## gaseous TeO2F2⁻, doublet, anion of: difluorodioxotellurium
ωB97X-D3(BJ) results
zero-point energy: 0.229 eV
lowest harmonic wavenumber: 110 cm-1
highest harmonic wavenumber: 843 cm-1

## cadmium atom replacing tungsten in a free-standing 2H-WSe<sub>2</sub> monolayer
rev-vdW-DF2 results
remark: such values missed their lab check
transition level above valence band (+1/0): 0.03 eV
transition level below conduction band (+1/0): 1.57 eV
transition level relative to the vacuum level (+1/0): -5.28 eV
transition level above valence band (0/-1): 0.88 eV
transition level below conduction band (0/-1): 0.72 eV
transition level relative to the vacuum level (0/-1): -4.43 eV

## alpha-Al<sub>2</sub>O<sub>3</sub> [R-3c], H interstitial paired with a Zn substitutional on Al, charge 0, C1 symmetry, atom: the defect's H, with 1 O as neighbours
r2SCAN results
on-site force constant (stiffest axis, with all other atoms held): 35.5 eV/Å²
on-site force constant (middle axis, with all other atoms held): 5.95 eV/Å²
on-site force constant (softest axis, with all other atoms held): 3.53 eV/Å²
harmonic zero-point energy with H less that with D: 94 meV

## ferroelectric orthorhombic (Pca2_1) HfO<sub>2</sub>(001) sandwiched between short-circuited Si-terminated NiSi<sub>2</sub>(001) electrodes, 8-cation-layer film, CaF2-type NiSi<sub>2</sub> electrodes strained to the film's lattice, monodomain, sharp interfaces, polarization referenced to the cubic fluorite phase
r2SCAN+rVV10 results
remark: not checked against measurements; the electrode is strained by up to 6.7%; an electrode reconstructed
out-of-plane zero-field polarization of the structure in the film's middle (counted from cubic fluorite): 53.5 μC/cm²
electric displacement field in the film's middle: 52.7 μC/cm²
out-of-plane strain in the film's middle (relative to the bulk at the same in-plane lattice): 0.0 %

## CHC(C)O on Ir(211)
rev-vdW-DF2 results
net Bader charge on the adsorbate: -0.65 e
work function change on adsorption (one adsorbate per 1.09 nm²): 0.34 eV
highest harmonic wavenumber of the adsorbate: 2972 cm-1

## amorphous In-Ga-Zn oxide (In:Ga:Zn = 5:1:6), Zn atom (bonded to 4 O; 3.21 Å from the defect) at an O vacancy holding two H (charge +2; as one H on metal and a hydroxyl; the missing O was bonded to 2 In and 1 Ga; nearest metals Ga at 1.7 Å, In at 2.1 Å, Zn at 3.2 Å, In at 3.3 Å and Zn at 3.4 Å)
LAK on r2SCAN geometries results
remark: such values missed their lab check; a learned potential made the glass
quadrupole coupling C_Q of ⁶⁷Zn: -20.2 MHz

## one Mo atom adsorbed on bare NiSi(010) (Pnma, b < a and b < c)
r2SCAN+rVV10 results
remark: this method missed its lab check on metal adatoms; the thin slab distorts; the surface is metastable, as it has a lower form
adsorption energy from the free atom (negative if bound): -5.262 eV

## La,Ti-codoped m-Hf<sub>0.5</sub>Zr<sub>0.5</sub>O<sub>2</sub> (P21/c), 12.5% La and 6.25% Ti per cation site, compensating V_O on 3.12% of O sites, σ = 0, single SQS configuration, Hf<sub>13</sub>Zr<sub>13</sub>La<sub>4</sub>Ti<sub>2</sub>O<sub>62</sub>
r2SCAN results
remark: not checked against measurements
energy relative to the polar Pca21 phase: -12.5 meV per formula unit

## ScAg2 [I4/mmm]
PBEsol + Boltzmann transport with electron-phonon scattering results
remark: the same calculation in r2SCAN missed its lab check on Hall coefficients for a constant mean free path
ordinary weak-field Hall coefficient at 295 K (negative if electron-like) (field along a): -2.28 ×10⁻¹⁰ m³/C
ordinary weak-field Hall coefficient at 295 K (negative if electron-like) (field along c): 1.68 ×10⁻¹⁰ m³/C
ordinary weak-field Hall coefficient at 295 K (negative if electron-like) (averaged over directions): -0.962 ×10⁻¹⁰ m³/C
phonon-limited Hall mobility at 295 K (from the means over directions): 11 cm²/(V s)

## distorted cubic TaN(100) without adsorbates, F atom (in C4F6; bonded to C, and to Ta of the surface; one of 2 alike) of reacted octafluorocyclobutane (split into C4F6 (on Ta) and 2 × F (on Ta)), adsorbed at an areal density of 0.65/nm²
RPBE ΔSCF on r2SCAN+rVV10 geometries results
remark: its lab check passed, but had no case like this; the thin slab distorts; the surface is metastable, as it has a lower form; the slab is probably too thin, so it may be 0.4 eV off; other products may be lower
core-level F 1s binding energy (from the Fermi level, calibrated to one measured line): 688.21 eV

## amorphous InGaZnO<sub>4</sub>, O atom (bonded to 1 Ga and 2 Zn; 2.89 Å from the defect) at an O vacancy (charge 0; the missing O was bonded to 1 In and 3 Zn; nearest metals Zn at 1.6 Å, Zn at 1.8 Å, In at 1.9 Å, Zn at 2.5 Å and Ga at 3.3 Å)
LAK on r2SCAN geometries results
remark: such values missed their lab check; a learned potential made the glass
quadrupole coupling C_Q of ¹⁷O: 5.12 MHz

## gaseous Cu2(C9H18N2)2(OtBu)2 (C9H18N2 has SMILES CC(C)N1[C-]=[N+](C(C)C)CC1), from the crystal with space group P21/c, 2 formula units per primitive cell
rev-vdW-DF2 results
dipole moment: 0.00 D
mean Cu-C bond length: 1.838 Å
mean Cu-O bond length: 1.970 Å

## cubic CoSi<sub>2</sub> [Fm-3m], 0.2 atomic percent excess silicon
r2SCAN + transition-state theory with r2SCAN vibrations results
remark: this method missed its lab check on diffusion in compounds; a lower path may exist
Arrhenius activation energy at 300 °C of the net-transport (not tracer) diffusivity of Si: 2.76 eV
activation volume of the net-transport (not tracer) diffusivity of Si: 0.53 atomic volumes

## gas-phase CH<sub>2</sub>FI fragmenting into CHFI and atomic hydrogen
ωB97M-V//ωB97X-D3(BJ) results
remark: not checked against measurements
bond dissociation energy at 0 K: 4.20 eV

## polar orthorhombic (Pca21) ZrO2 with Yb on 12.5% of the cation sites and compensating vacancies on 3.12% of the O sites, stress-free, one quasi-random Zr28Yb4O62 cell
PBEsol results
remark: not checked against measurements
mean optical permittivity: 5.32

## GaN(0001) surface with 3/4 ML OH and 1/4 ML H<sub>2</sub>O atop Ga, after substitution of Cl for 2.9 OH per nm², surface unit cell of 1.05 nm²
HSE06//r2SCAN+rVV10 results
remark: the polar slab has an unscreened field; the starting surface has a lower form
shift of the vacuum level from the unmodified surface (against the potential deep in the slab): 0.41 eV

## cubic Ta [Im-3m], vacancy-trapped oxygen, O coordinated by 5 Ta, vacancy formation energy included, O from H<sub>2</sub>O releasing H<sub>2</sub>
r2SCAN results
remark: not checked against measurements
solution energy (without zero-point energy): 0.52 eV
solution energy (with zero-point energy): 0.30 eV

## gaseous ZrCl2(NH2), name: amidodichlorozirconium
ωB97X-D3(BJ) results
zero-point energy: 0.729 eV
lowest harmonic wavenumber: 66 cm-1
highest harmonic wavenumber: 3644 cm-1

## rhombohedral B<sub>13</sub>N<sub>2</sub>
rev-vdW-DF2 results
remark: has imaginary modes; its phonons are doubtful
highest phonon frequency, without LO-TO splitting: 1495 cm-1
zero-point energy: 0.130 eV/atom
vibrational entropy at 298 K per mole of formula units: 117.3 J/(mol K)

## the aqueous reaction H3PO4 + Ge(OH)3(OGeF2(OH)) → P(O)(OH)2(OGeF2(OH)) + Ge(OH)4, undissociated molecules at 1 mol/L in pure water, no explicit solvent
ωB97M-V/C-PCM//B3LYP-D4 results
remark: checked against only a few measurements
Gibbs energy of reaction at 25 °C: 23.6 kJ/mol

## (100)-oriented 180° domain boundary in polar orthorhombic Hf<sub>0.5</sub>Zr<sub>0.5</sub>O<sub>2</sub>, space group Pca2_1, with the tetragonal pattern reversed and the polar layers in register, cations ordered in planes that alternate along c, at +1% biaxial strain across the polar axis
r2SCAN results
remark: not checked against measurements
wall energy: 320.2 mJ/m²
barrier for the whole wall to move one step (with oxygen crossing the cation plane): 26.0 mJ/m²
change in polarization across the wall (with oxygen crossing the cation plane): 140.5 μC/cm²

## gas-phase dissociative electron attachment e⁻ + AuMe(C2H4) → AuMe⁻ + C2H4
B2GP-PLYP-D3(BJ)//ωB97X-D3(BJ) results
remark: not checked against measurements
thermochemical threshold energy at 0 K: 0.67 eV

## the gas-phase reaction SiF(CH3)3 → C2H6 + SiFCH3
ωB97M-V//PBE0-D3(BJ) results
remark: not checked against measurements
reaction enthalpy at 298 K: 247.6 kJ/mol

## H-capped silicon (100)-(2×1) surface, one H on each atom of the dimers, reaction Si-H* + PH2(tBu) → Si-PH(tBu)* + H2 (PH2(tBu) = (tert-butyl)phosphine), 10 Pa gas pressure, 1.18 nm² cell
transition-state theory on r2SCAN+rVV10 results
remark: this method missed its lab check on sticking probabilities; with estimated vibrations
log10 of the net rate per site in s⁻¹, ignoring competing reactions (150 °C): -18.3
log10 of the net rate per site in s⁻¹, ignoring competing reactions (250 °C): -14.8
log10 of the net rate per site in s⁻¹, ignoring competing reactions (350 °C): -12.4
log10 of the net rate per site in s⁻¹, ignoring competing reactions (450 °C): -10.6